Calculated properties

Formula; Case; Method; Remark; Result
β-Si3N4(0001) surface with 6.0 NH2/nm² and 6.0 NH/nm²; "reaction N-SiH2(NEt2)* + NH2 → N-SiH2(NEtCHMe)* + NH3 (hydrogen abstraction by a radical; following N-H* + SiH2(NEt2)2 → N-SiH2(NEt2)* + HNEt2; the grafted Si is bonded to one NH of the surface), simulation box cross-sectional area: 1.50 nm2"; r2SCAN+rVV10; so low a frequency is only rough; saddle-point imaginary-mode frequency (lower bound) 178 cm⁻¹
(100) silicon with a 2×1 dimer reconstruction and every dimer atom singly I-terminated; etch step (*Si)2(*SiI)SiI + H2O(g) → (*Si)2(*SiI)Si(OH) + HI(g) (H2O replacing I), simulation box with 1.18 nm² in-plane area; r2SCAN+rVV10; "includes the strain of a crowded layer; so low a frequency is only rough"; lower-bound value of the transition structure's imaginary frequency 96 cm⁻¹
amorphous SiO2 surface with 4.1 fluorine atoms per square nanometer; "etch step (*O)SiF3 + HF(g) + H2O(g) → *OH + H2O(g) + SiF4(g) (HF breaking the last Si-O back bond, with H2O as the proton's relay; once the site has reacted with 1 HF), Si site, reactant r(Si-F) = 1.56, 1.57, 1.57 Å and r(Si-O) = 1.61 Å, rupture of the 1.61 Å bond, A_cell = 1.45 nm²"; r2SCAN+rVV10; "one patch of a glass that a learned potential made; one site of one small amorphous model; the saddle may be that of another motion; the surface is metastable, as it has a lower form; so low a frequency is only rough"; lower-bound value of the transition structure's imaginary frequency 58 cm⁻¹
unpassivated clean InAs(110) surface; reaction Sb (adatom) + As (top layer) → Sb (top layer) + As (adatom) (an adatom's exchange into the top layer), slab model with a 1.57 nm² lateral cell; r2SCAN+rVV10; -; lower bound on the imaginary mode frequency at the first-order saddle point 71 cm⁻¹
fluorinated C-type Y2O3(111), 9.3 F per nm²; etch step *YF3 + HF(g) → *YF3-F + H (on 1 O), where F is shared with Y (HF splitting its H-F bond), simulation box with 1.94 nm² in-plane area; r2SCAN+rVV10; "the surface has many forms, and lower ones may exist; so low a frequency is only rough"; lower-bound value of the transition structure's imaginary frequency 131 cm⁻¹
bare Cu2O(111); reaction WF6 → WF5* + F* (dissociative adsorption), simulation box cross-sectional area: 1.24 nm2; r2SCAN+rVV10; "other bonds change too; so low a frequency is only rough"; saddle-point imaginary-mode frequency (lower bound) 97 cm⁻¹